First-principles data

When Hf4BN2(0001) (space group R-3m) is calculated with DFT (r2SCAN) (remark: on (0001), next to Hf), the dissociation barrier of adsorbed CO (r2SCAN) is 1.01 eV, the r2SCAN transition-state energy for CO dissociation is -2.63 eV and the r2SCAN dissociative adsorption energy of CO (adjacent fragments) is -6.51 eV.